Q: What does r²SCAN on HSE06 geometries give for Tc on Al's site in wurtzite AlN (space group P63mc) (charge -2, spin 2, about Cs symmetry, nucleus: N with 4 Al at 1.87 to 1.91 Å, 3.4 Å from the atom with the most spin, mean of 2 alike) (remark: in a test radical the isotropic part was over 25% off the all-electron value)?
A: The isotropic hyperfine parameter A_iso of ¹⁴N is 3.09 MHz and the nitrogen-14 anisotropic hyperfine parameter (A∥ − a)/2 is 0.40 MHz.